Calculated properties

We ran DFT-HSE06 on a (201) slab of orthorhombic CaGe<sub>2</sub>O<sub>5</sub> [Pbam, orthorhombic] (top layer O, then O and CaGe<sub>2</sub>O<sub>2</sub>, from the bulk band edges) and found that its ionization potential is 7.8 eV.
We ran r2SCAN with HSE06 band edges on Pr on Cu's site in CuBO2 [I-42d] (in the growth that favours it most) (remark: further charges may be stable) and found that its E<sub>f</sub>(q = +2, E<sub>F</sub> = E<sub>VBM</sub>) is 2.20 eV.
We ran DFT-HSE06 on a complex of H in an interstitial position and Cl substituting for O in alpha-Al<sub>2</sub>O<sub>3</sub> (remark: a lower state of Cl_O–H_i(+3) may be missing) and found that its E<sub>b</sub> (energy released on pairing) for Cl<sub>O</sub><sup>+</sup> + H<sub>i</sub><sup>+</sup> + h⁺ → (Cl<sub>O</sub>–H<sub>i</sub>)<sup>3+</sup> is 0.67 eV.
When Se vacancy in pyrite-type MgSe2 [Pa-3] is calculated with DD-RSH-CAM (remark: further charges may be stable), the (0/2−) charge transition level above the VBM is 2.37 eV and the (0/2−) charge transition level below the CBM is 0.66 eV.
We ran DFT-r2SCAN on a (111) slab of C15 Rh<sub>2</sub>Lu [Fd-3m, cubic] (top layer a half-occupied layer of Rh, then Lu) and found that its direction-averaged surface stress (tensile positive) is 2.6 N/m.
When a (101) slab of orthorhombic InAgSeS [I2<sub>1</sub>2<sub>1</sub>2<sub>1</sub>, orthorhombic] (top layer Ag, then S, from the bulk band edges) is calculated with DFT-HSE06, the ionization potential is 6.1 eV.
We ran r2SCAN+U+rVV10 on a (010) slab of rokühnite (FeCl<sub>2</sub>·2H<sub>2</sub>O) (top layer 2 H, then O and FeCl<sub>2</sub>) and found that its surface formation energy is 0.4 J m⁻².
When a random substitutional alloy of ZnSn(Sb<sub>1−x</sub>P<sub>x</sub>)<sub>2</sub> (x = 0.25) [I-42d, tetragonal] is calculated with DFT-HSE06, the calculated E<sub>g</sub> is 0.5 eV.
We ran DFT-HSE06 on an O monovacancy in orthorhombic Sr<sub>2</sub>BaO<sub>3</sub> [Immm, orthorhombic] (2d site at (0.5, 0, 0.5)) (remark: further charges may be stable) and found that its (2+/+) charge transition level above the VBM is 2.07 eV and its (2+/+) charge transition level below the CBM is 1.85 eV.
We ran DFT-r2SCAN on a (110) slab of orthorhombic Pt<sub>3</sub>PdV<sub>2</sub> [Pmm2, orthorhombic] (top layer Pt3PdV2, then Pt3PdV2) and found that its outward relaxation of surface Pt atoms relative to the slab center is -0.03 Å, its outward relaxation of surface Pd atoms relative to the slab center is 0.04 Å and its outward relaxation of surface V atoms relative to the slab center is -0.06 Å.
We ran DFT-r2SCAN on a (01-12) slab of Co<sub>6</sub>Nb<sub>7</sub> mu phase (top layer NbCo<sub>2</sub>, then Nb) and found that its sphere-integrated magnetic moment of the topmost cobalt atoms is 1.70 μ_B.
When monoclinic Ge<sub>3</sub>AsTe<sub>6</sub> [P2<sub>1</sub>/m, monoclinic] is calculated with r2SCAN+rVV10, the calculated monolayer bandgap E<sub>g</sub> is 0.00 eV.
We ran r2SCAN with HSE06 band edges on an O self-interstitial in cubic ZrMg<sub>6</sub>O<sub>8</sub> [Fm-3m, cubic] (remark: further charges may be stable; The perfect crystal gains by a distortion that a defect or a carrier set off in another calculation, so it is probably unstable at 0 K, and these numbers are for the undistorted form) and found that its luminescence band width at room temperature for capture of a hole by the defect with charge -2 is 0.81 eV.
When a Ba monovacancy in cubic perovskite SnBaO<sub>3</sub> is calculated with r2SCAN with HSE06 band edges, the PL band width W(300 K) for electron capture by the -1 state is 0.57 eV.
When a (101) slab of orthorhombic BiEu<sub>2</sub>S<sub>4</sub> [Pnma, orthorhombic] (top layer S, then Bi and Eu) is calculated with DFT-r2SCAN, the workfunction is 4.7 eV.
We ran DD-RSH-CAM on a S monovacancy in monoclinic CdHg<sub>2</sub>S<sub>3</sub> [Cc, monoclinic] (crystallographic site 4a located at 0.37, 0.42, 0.12) (remark: further charges may be stable) and found that its (2+/0) charge transition level above the VBM is 1.16 eV and its (2+/0) charge transition level below the CBM is 0.02 eV.
When Co substituting for Zn in triclinic TaZnO<sub>3</sub>F [P-1, triclinic] is calculated with DFT-HSE06, the (2+/+) charge transition level above the VBM is 0.01 eV, the (2+/+) charge transition level below the CBM is 5.96 eV, the (+/0) charge transition level above the VBM is 1.78 eV, the (+/0) charge transition level below the CBM is 4.19 eV, the (0/−) charge transition level above the VBM is 5.36 eV and the (0/−) charge transition level below the CBM is 0.62 eV.
We ran r2SCAN with HSE06 band edges on Sr on Mg's site in SrMg2N2 [P-3m1] and found that its PL band width W(300 K) for electron capture by the +1 state is 0.43 eV.
We ran DFT-HSE06 on a Zn self-interstitial in monoclinic ZnP<sub>2</sub>S<sub>6</sub> [C2/c, monoclinic] (remark: further charges may be stable) and found that its (2+/0) charge transition level above the VBM is 1.60 eV and its (2+/0) charge transition level below the CBM is 1.45 eV.
When a random alloy of Ni1.5Fe0.5GeO4 [Fd-3m] is calculated with r2SCAN+U, the alloy mixing energy E<sub>mix</sub> is 2.9 meV per atom, the interaction parameter Ω is 0.054 eV per shared site, the net spin magnetization is 0.00 μ_B/atom, the mass density is 5.89 g/cm³ and the volume expansion relative to Vegard's rule is 0.0 %.
When Mg substituting for Na in orthorhombic Ta<sub>3</sub>NaO<sub>8</sub> [Ibam, orthorhombic] (growth conditions most conducive to defect formation) is calculated with r2SCAN with HSE06 band edges, the formation energy with the Fermi level at midgap is -0.46 eV.
We ran DFT-HSE06 on a complex of Li substituting for Be and B substituting for Be in α-BeO (remark: B_Be–Li_Be(-6) can rearrange into a lower defect; some electrons of B_Be–Li_Be(-6) may be the host's own; B_Be–Li_Be(-6) may not be converged) and found that its metastable (5−/6−) charge transition level above the VBM is 9.22 eV and its metastable (5−/6−) charge transition level below the CBM is 0.36 eV.
We ran r2SCAN with HSE06 band edges on N on O's site in BaIn2O4 [P21/m] (site 2e at 0.15 0.25 0.07) (remark: further charges may be stable) and found that its zero-phonon line for electron capture in charge state 0 is 1.90 eV, its E<sub>rel</sub> (e⁻ capture at q = 0) is 0.85 eV, its average vibrational quantum for electron capture by a centre of charge 0 is 51 meV, its Huang–Rhys factor (lower bound) for electron capture in the 0 charge state is 16.5, its classical NMP barrier (e⁻ capture, initial charge state 0) is 0.32 eV and its PL peak position for radiative electron capture by the 0 charge state is 1.04 eV.
When a (100) slab of triclinic BiMnO<sub>5</sub>As [P-1, triclinic] (top layer BiO, then O) is calculated with r2SCAN+U, the surface formation energy is 0.5 J m⁻².
We ran r2SCAN with HSE06 band edges on a Sn monovacancy in tetragonal SnGeO<sub>4</sub> [I4<sub>1</sub>md, tetragonal] and found that its (+/0) charge transition level above the VBM is 1.37 eV, its (+/0) charge transition level below the CBM is 1.69 eV, its (3−/4−) charge transition level above the VBM is 2.51 eV and its (3−/4−) charge transition level below the CBM is 0.55 eV.
When a (01-11) slab of hexagonal Gd<sub>2</sub>O<sub>3</sub> [P-3m1, trigonal] (top layer O, then Gd) is calculated with DFT-r2SCAN, the sphere-integrated magnetic moment of the topmost gadolinium atoms is 6.83 μ_B.
We ran DFT-r2SCAN on Cu at infinite dilution in orthorhombic V<sub>3</sub>CaSb<sub>4</sub> [Fmmm, orthorhombic] (remark: it replaces V; with a chemical potential of -0.47 eV for the replaced atom) and found that its heat of solution ΔH<sub>sol</sub> from the pure element is 0.24 eV.
When N substituting for O in smithsonite (ZnCO<sub>3</sub>) [R-3c, rhombohedral] is calculated with DFT-HSE06, the (0/−) charge transition level above the VBM is 2.39 eV and the (0/−) charge transition level below the CBM is 3.43 eV.
When a (001) slab of CuAu-I AlInAs<sub>2</sub> (top layer a half-occupied layer of In, then As, from the bulk band edges) is calculated with r2SCAN+rVV10, the ionization potential is 4.8 eV.
When a random substitutional alloy of (Sc<sub>x</sub>In<sub>1−x</sub>)<sub>2</sub>Si<sub>2</sub>O<sub>7</sub> (x = 0.1) [C2/m, monoclinic] is calculated with DFT-HSE06, the calculated fundamental gap including spin–orbit effects is 4.89 eV, the calculated minimum direct energy gap is 4.91 eV and the calculated bandgap bowing coefficient b is 0.40 eV.
We ran DFT-r2SCAN on a (110) slab of cubic RhH [Fm-3m, cubic] (top layer RhH, then RhH) and found that its outward relaxation of surface Rh atoms relative to the slab center is -0.12 Å and its outward relaxation of surface H atoms relative to the slab center is -0.10 Å.
We ran DFT-r2SCAN on a neutral Rh monovacancy in cubic Rh<sub>7</sub>Sc<sub>4</sub>Ge<sub>6</sub> [Im-3m, cubic] (under rhodium-rich conditions, 12d position at fractional coordinates 0.25, 0, 0.5) and found that its defect formation energy is 2.2 eV.